Calculated properties

compound	symmetry	system	method	remark	result
tetragonal RhPdGa(100)	I4mm	11.6-Å-thick slab	PBEsol	-	calculated band gap 0.0 eV
tetragonal CoPtPdNi	I-4m2	-	vdW-DF-cx	doubtful: it includes the strain energy of another functional's geometry	formation energy from the elements 0.0 eV per atom
SrPtTeO6	P312	neutral Sr interstitial, 27-atom cell	rMS-RPBEl	-	calculated widest band gap in the vicinity of the Fermi level 1.188 eV; calculated ε(lowest unoccupied) − ε(highest occupied) 1.188 eV
CsCl-type RhIn	Pm-3m	Si substituting for In, dopant: Si, 12.5%	r2SCAN	-	electronic density of states near the Fermi level (within about 0.4 eV) 0.550 states/eV per atom
monoclinic MnTiVS4(010)	Cm	4.9-Å-thick slab	r2SCAN	-	largest single-site spin moment (m_max) 4.251 Bohr magnetons
rhombohedral Sc3RhPt3	R-3	Au substituting for Rh (14-fold site), 1 out of 4	PET-OMat-S (machine-learned potential)	-	ΔE_sub -0.2 eV
monoclinic Ga3NPSb	Cm	-	PBEsol	-	bulk elastic modulus 85 GPa
tetragonal HfPdCu	P4/nmm	neutral Cu vacancy, supercell size: 24 atoms	HSE06	-	electronic density of states near the Fermi level (within about 0.4 eV) 0.291 states/eV per atom